Calculated properties

At the MACE-MPA-0 (machine-learned potential) level, Fe3NiB2 (iron nickel boride) (Fmm2) shows a volume of 9.0 Å³ per atom.
According to PET-MAD-S 1.6 (machine-learned potential), Au2SiP2 (Cmcm) has a volume of 19.7 Å³ per atom.
According to MACE-MPA-0 (machine-learned potential), the Ru-Fe-Ni compound RuFe2Ni (P4/mmm) has a volume of 12.3 Å³ per atom.
At the r2SCAN level, anti-PbCl2-type Cs2Se shows a volume of 44.9 Å³ per atom.